Computed values

ωB97M-V/SMD//B3LYP-D4 run on the aqueous cleavage of the B-O bond of B(OH)F-OSi(OH)3 (a cluster model of borosilicate glass) by F⁻ with NH4⁺, 3 further explicit waters, etchant at 1 mol/L, its parts already together, associative path (remark: this method missed its lab check; no saddle was found, so a constrained structure stands in for it) finished: Gibbs energy of the third transition state relative to the separated reactants (B-O breaks, 25 °C) = 49.7 kJ/mol
ωB97M-V/C-PCM//B3LYP-D4 run on aqueous Ga(OH)2(H2O)-AsH2 + HF reaction (Ga–As cleavage, GaAs cluster model), 4 additional explicit water molecules, 1 M etchant, pathway in which the metal first binds the incoming group (remark: this method missed its lab check; the metal has fewer neighbors than in many solids, so may react far more easily than its film; the metal may hold too few waters; ωB97M-V's barriers on metals are below measured ones) finished: Gibbs energy barrier at 25 °C (largest rise from the reactants or any minimum reached first) = 91.4 kJ/mol, log10 of the Eyring rate per bond in s⁻¹ (25 °C, 1 mol/L of etchant) = -3.2
PBEsol on HSE06 geometries run on HfO2/SiO2 on strained Si0.75Ge0.25(001) lattice-matched in plane to Si, Si vacancy with added H (charge -1; 2.6 Å into the Si0.75Ge0.25 from the Si0.75Ge0.25/SiO2 interface at the channel's upper face; nearest its centre are H at 0.6 Å, Si at 2.0 Å and Si at 2.2 Å) in a stack (remark: atoms' shifts narrowly missed their lab check; one small model of the interface; the alloy is an ordered stand-in) finished: initial-state Si 2p binding-energy shift caused by the defect (one atom 2.0 Å from the defect's centre) = -0.45 eV, initial-state Si 2p binding-energy shift caused by the defect (one atom 2.2 Å from the defect's centre, the lower in value of 2 sorts there) = -0.16 eV, initial-state Si 2p binding-energy shift caused by the defect (one atom 2.2 Å from the defect's centre, the higher in value of 2 sorts there) = 0.37 eV, initial-state Si 2p binding-energy shift caused by the defect (one atom 2.6 Å from the defect's centre) = -0.63 eV, initial-state Ge 2p binding-energy shift caused by the defect (one atom 3.5 Å from the defect's centre) = -0.20 eV, initial-state Si 2p binding-energy shift caused by the defect (one atom 3.6 Å from the defect's centre, the 3rd highest in value of 3 sorts there) = -0.28 eV
rev-vdW-DF2 run on interstitial S in the subsurface of Si-terminated ZrSi2(021), c < a < b, 1.6 S nm⁻², lowest-energy site between 2.58 and 5.16 Å below the surface (remark: metastable, as a structure with a displaced host atom lies over 1 eV lower) finished: vibrational frequency of S in the fixed host (lowest of three modes) = 204 cm⁻¹, vibrational frequency of S in the fixed host (middle of three modes) = 225 cm⁻¹, vibrational frequency of S in the fixed host (highest of three modes) = 393 cm⁻¹
HSE06 on r²SCAN geometries run on Al-doped wurtzite CdS (P6₃mc) with Al on 2.78% of the Cd sites (5.5×10²⁰ cm⁻³), periodically repeated neutral impurity, at the pure host's r2SCAN+rVV10 lattice constants, SOC not included (remark: not checked against measurements) finished: dopant scattering potential for electrons (rms matrix element times cell volume, between states 0.47 Å⁻¹ apart and 0.85 eV from the band edge) = 64 eV Å³
r²SCAN+rVV10//rev-vdW-DF2 run on decomposition Mo((CH3)3CN)2(N(CH3)2)2(a) → Mo((CH3)3CN)2(CH3NCH2)(N(CH3)2)(a) + H(a) on pre-covered Mo(321), 5.4 CO nm⁻², slab area 1.67 × 10⁻¹⁴ cm² per cell (remark: the same calculation in rev-vdW-DF2 missed its lab check on clean surfaces' barriers; the barrier may be far too high, as the path may not begin at the reactant's lowest pose; the clean surface's value is doubtful) finished: energy of the transition state less that on the clean surface, both relative to the gas = 2.23 eV
rev-vdW-DF2 run on reaction Ir(CH2CHCHCH2)(Cp)* → Ir(CH2CHCHCH2)* + (Cp)* on Ir(111) precovered with 5.6 CO per nm², slab area 1.61 × 10⁻¹⁴ cm² per cell (remark: the saddle is mainly another motion than the bond's breaking) finished: Ir-C distance in the transition state (breaking bond) = 2.19 Å, magnitude of the transition state's imaginary frequency (rigid slab) = 40 cm-1, net Bader charge on the adsorbate in the transition state = 0.33 e, zero-point correction to the forward barrier = -0.10 eV
RPBE on r²SCAN geometries run on TiAlN2 (space group I41/amd), Be migration by the vacancy mechanism, an ordered alloy, on N's site, paired with a vacancy of N (remark: not checked against measurements; activation energies built on it missed their lab check) finished: migration barrier (along [010]) = 1.96 eV, upper bound on the migration barrier (in all three dimensions) = 2.05 eV, top of the highest hop in which the guest moves (above the lowest guest-vacancy pair) = 1.23 eV
HSE06 run on a Si dangling bond (backed by one Ge, one O and one Si) near the interface of HfO2/SiO2 on Si0.5Ge0.5(001) strained to Si, 0.7 Å into the Si0.5Ge0.5 from interface 1, the upper (001) face of Si0.5Ge0.5 against SiO2, total charge 0, reaction: Si• + NH3 → Si-NH2 + H (remark: one path at one site in one model; the released atom ends up bonded, not free; not checked against measurements) finished: energy of the final state relative to the neutral dangling bond alone and NH3 in the gas = -0.31 eV
PBEsol ΔSCF on r²SCAN+rVV10 geometries run on bare Cu2O(111) surface, surface Cu atom (bonded to O; 1.1 Å below the adsorbate-free surface's top heavy atom; one of 4 alike) beside reacted 1,3-dimethylimidazol-2-ylidene (turned into C5H8N2O (with O from the slab, with no bond to the surface)), at a coverage of 0.81/nm² (remark: its lab check passed, but had no case like this; another termination may be more stable; the surface is metastable, as it has a lower form; includes a rearrangement of the slab; other products may be lower; less sure for a transition metal in a compound) finished: core-level Cu 2p3/2 binding-energy shift (relative to the substrate's own line) = 0.17 eV
BEEF-vdW on rescaled rev-vdW-DF2 geometries run on Cl at a subsurface interstitial site of Ru(10-11), Cl coverage of 1.5 atoms/nm², most favorable site 2.15 to 4.3 Å beneath the surface (remark: the same calculation in rev-vdW-DF2 missed its lab check on pure metals; metastable, as a structure with a displaced host atom lies over 1 eV lower) finished: absorption energy (Cl taken from gaseous HCl minus ½ H2, negative if exothermic) = 7.09 eV, energy relative to Cl on the surface = 8.69 eV
ωB97X-D3(BJ) run on intermediate of the gas-phase ligand exchange Sc(N(CH3)2)3 + BH3 → ScH(N(CH3)2)2 + BH2N(CH3)2, singlet state, after bond formation but before bond cleavage finished: B-N distance (bond that the reaction forms) = 1.58 Å, B-N Mayer bond order (bond that the reaction forms) = 0.78
r2SCAN run on ZnO (zinc oxide) (space group P6_3mc, No. 186), hexagonal wurtzite, compressive loading parallel to [2-1-10], cell otherwise free to deform finished: strain energy (at 0.8% compressive strain) = 0.3 meV/atom, strain energy (at 2% compressive strain) = 1.8 meV/atom, strain energy (at 4% compressive strain) = 7.3 meV/atom, strain energy (at 6% compressive strain) = 16.9 meV/atom, strain energy (at 8% compressive strain) = 31.1 meV/atom, strain energy (at 10% compressive strain) = 50.4 meV/atom
r²SCAN on r²SCAN+rVV10 geometries run on bare bixbyite In2O3(111), surface O atom (bonded to 3 In, and to Ti of the adsorbate; 0.5 Å below the adsorbate-free surface's top heavy atom; O-In 2.13 to 2.22 Å, O-adsorbate Ti 2.46 Å) beside reacted TiCl4 (split into Cl3Ti (on In and O) and Cl (on In)), coverage 0.56 per nm² (remark: other products may be lower) finished: Bader charge of O (ground state) = -1.27 e, Bader charge of O (with the core hole, counting its charge) = -0.82 e
HSE06 on r²SCAN geometries run on non-crystalline In–Ga–Zn oxide with [In]:[Ga]:[Zn] = 1:4:1, O atom (bonded to 1 In, 1 Ga and 1 Zn at 1.89 to 2.07 Å), quenched, defect-free, sample ID 3 (remark: such values missed their lab check; a learned potential made the glass) finished: quadrupole coupling C_Q of ¹⁷O = 5.11 MHz
rev-vdW-DF2 run on clean Ag(111) single-crystal surface, ordered monolayer of the phosphonic acid C11H25O3P (R-PO(OH)2 → RPO3H* + ½ H2, R = undecyl) (remark: not checked against measurements; a small difference, which magnifies errors) finished: reaction energy per added molecule (on going from 3.47 to 3.97 per nm², negative if favourable) = -2.4 eV, reaction energy per added molecule (on going from 3.97 to 4.63 per nm², negative if favourable) = -1.5 eV
harmonic transition-state theory on rev-vdW-DF2 run on H transfer to the surface (SiH3Cl* → SiH2Cl* + H*) on the Si-terminated (112) slab of tetragonal MoSi2 with a preadsorbed I layer of 5.6 atoms nm⁻², slab area 1.24 × 10⁻¹⁴ cm² per cell (remark: this method missed its lab check on clean surfaces' barriers; the surface itself rearranges; the layer rearranges into a higher form than its reference, and a lower one may exist; an adsorbed state may be short-lived; the search may have missed a lower arrangement of the layer) finished: log10 of the backward rate constant in s⁻¹ (300 °C, per site at unit coverages) = 3.4
PBEsol + Landauer transport run on [010]-tilt symmetric (305) grain boundary in WSi2 (C11b structure) (remark: the same calculation in r2SCAN missed its lab check on pure metals' clean boundaries; a lower structure may exist; sensitive to the cell, as the crystal has few channels) finished: specific resistance = 11.1 fΩ m², mean electron reflection probability = 64.7 %, Landauer conductance per area = 0.05825 ×10¹⁵ S/m²
PBEsol on HSE06 geometries run on argutite (germanium dioxide), V_Ge-Si_Ge complex, charge -3, spin 1/2, about C1 symmetry, nucleus: O with 1 Si at 1.80 Å and 1 Ge at 1.93 Å, with the most spin finished: isotropic ¹⁷O hyperfine coupling a = -26.8 MHz, axial ¹⁷O hyperfine coupling b (A∥ = a + 2b) = -91.8 MHz, net spin on the atom (in its Voronoi cell) = 0.604 electrons
PBEsol on HSE06 geometries run on wurtzite GaN (space group P63mc), Ca on Ga's site next to interstitial Li, charge +1, spin 1/2, about Cs symmetry, nucleus: Ga with 4 N at 1.93 to 1.95 Å, 3.27 Å from the atom with the most spin finished: quadrupole coupling eQVzz/h of ⁶⁹Ga = -3.25 MHz, net spin on the atom (in its Voronoi cell) = -0.001 electrons
PBEsol ΔSCF on r²SCAN+rVV10 geometries run on uncovered (110) face of tantalum, O atom (bonded to C, and to 3 Ta of the surface) of intact adsorbed acetic acid, at a coverage of 0.81/nm² (remark: not checked against measurements; at best metastable, as a reacted form is lower) finished: core-level O 1s binding-energy shift (relative to O bonded to C in gaseous AcOH, after adding the adsorbate-free surface's work function) = -1.04 eV
r²SCAN-D4//ωB97X-D3(BJ) run on TaFI4 + HF → TaF2I3 + HI (gas-phase protonolysis) (remark: the same calculation in ωB97M-V missed its lab check on activation energies) finished: activation enthalpy at 298 K (from separated reactants, singlet path) = -13.3 kJ/mol
LC-ωPBE-D3(BJ)/SMD//B3LYP-D4 run on aqueous cleavage of the Si-N bond of Si(SiH3)3-NHSiH3 (a cluster model of silicon-rich nitride) by water, associative pathway in pure water, 3 extra explicit H2O (remark: this method missed its lab check; in ωB97M-V/SMD it lies below a neighboring minimum, so is no barrier from that side) finished: Gibbs energy of the first transition state relative to the separated reactants (Si-O forms and 2 H transfers, 25 °C) = 104.0 kJ/mol, Gibbs energy of the second transition state relative to the separated reactants (Si-N breaks and H transfer, 25 °C) = 99.0 kJ/mol
r2SCAN run on amorphous Ni55W45 with one W atom replaced by Li, mean across local environments, one per site (remark: not checked against measurements; a learned potential made the glass; only 1 site gave a value) finished: substitution energy (against bulk Li and bulk W) = 1.02 eV
HSE06 run on wurtzite aluminum nitride, V_Al-Mg_Al complex, net spin moment: 2 μB for charge +2, 1 μB for charge +1, metastable defect configuration for charge +1 (remark: the same atoms are lower as another defect; one charge is never the lowest (negative U); from an extrapolated curve; such barriers missed their lab check, and real ones can be far lower) finished: classical capture barrier from the configuration-coordinate curves (hole capture at charge +1) = 0.00 eV, Marcus capture barrier (hole capture at charge +1) = 0.00 eV
rev-vdW-DF2 run on iridium substituting for a single silicon atom 0.6 Å beneath the nickel-terminated (100) surface of delta-Ni2Si, indices refer to a cell with b < a < c finished: height of Ir above the clean surface's top atoms = -1.21 Å, displacement of Ir from the lattice site = 0.61 Å, distance from Ir to the nearest Ni = 2.41 Å, distance from Ir to the nearest Si = 2.52 Å, Bader charge of Ir = -0.54 e, largest displacement of a host atom = 0.41 Å
ωB97M-V/C-PCM//B3LYP-D4 run on Si–Br bond rupture by F⁻(aq) in the post-halogen-etch silicon model cluster Si(SiH3)3–Br, extra explicit waters: 6, etchant: 1 M, mechanism: associative (remark: this method missed its lab check; the change with temperature is unreliable; rough, as its top isn't a saddle) finished: log10 of the Eyring rate per bond in s⁻¹ (80 °C, 1 mol/L of etchant) = 6.7
dielectric-dependent range-separated hybrid r²SCAN run on S on Sb's site in free-standing monolayer antimonene (buckled honeycomb) finished: most stable charge with Fermi level in mid gap = 0.00 e, highest stable charge = 1 e, lowest stable charge = -1 e
PBEsol run on (101)-oriented alpha-cristobalite SiO2 with 4.9 Q3 Si-OH surface sites per nm², band of the Si-O stretch of OH bonded to Si (mixed with the bend of OH bonded to Si; motion of the slab's own bonds; 6 modes per cell) at the reacting site after the step O-SiMe3* + [AlMe2(OiPr)]2 → O-Al2Me3(OiPr)2* + SiMe4 (earlier: SiMe3(NMe2) binds at O-H and loses NMe2 as HNMe2), computational cell 1.6 nm² in area (remark: not checked against measurements; the product may have lower forms; rough, from few k-points) finished: infrared intensity (per cell, summed over both in-plane directions) = 430 km/mol
HSE06 on r²SCAN geometries run on amorphous Ga-Zn oxide (Ga:Zn = 1:5), Zn atom (bonded to 4 O; 3.68 Å from the defect) at an O vacancy holding one H (charge -1; as H on metal; the missing O was bonded to 1 Ga and 3 Zn; nearest metals Ga at 1.6 Å, Zn at 1.7 Å, Zn at 2.1 Å, Zn at 2.2 Å and Zn at 3.0 Å) (remark: such values missed their lab check; a learned potential made the glass; it may ionize in a larger cell; metals trap two of the electrons, and in HSE06 such forms are almost never as stable as charge +1) finished: quadrupole coupling C_Q of ⁶⁷Zn = 16.8 MHz
LAK on r²SCAN geometries run on non-crystalline In–Ga–Zn oxide with [In]:[Ga]:[Zn] = 1:2:1, O atom (bonded to 3 In and 1 Ga; to 3 In without the defect; 2.99 Å from the defect) at interstitial H (charge -1; as H on metal; nearest metals Zn at 1.6 Å, Ga at 1.8 Å, Ga at 2.6 Å, Ga at 3.2 Å and In at 3.2 Å) (remark: such values missed their lab check; a learned potential made the glass; usually not the lowest form at this charge; includes a lasting rearrangement of the glass) finished: quadrupole coupling C_Q of ¹⁷O = 1.62 MHz
optB88-vdW//rev-vdW-DF2 run on NiCl2 on Al-terminated NiAl(100) (remark: the same calculation in rev-vdW-DF2 missed its lab check) finished: adsorption energy (negative if bound) = -5.55 eV, formation energy (against Ni(s), HCl(g) and H2(g)) = -4.28 eV